one-shot HSE06 on r2SCAN+rVV10 orbitals and geometries gives a free-standing (001) slab of polar orthorhombic (Pca21) HfO2 with 6 cation layers (polar axis along c, 1×2 supercell (52 Å²) with 2 OH⁻ adsorbed on the positive surface and 2 H⁺ on the negative surface, 2 Sm substituting for Hf and 1 oxygen vacancy, dopants in the outermost cation layer of the negative polar surface) (remark: the same calculation in r2SCAN+rVV10 missed its lab check; the doped film is only metastable with the dopants in the middle) a segregation energy from the film's middle (negative if favorable) of -0.378 eV per Sm.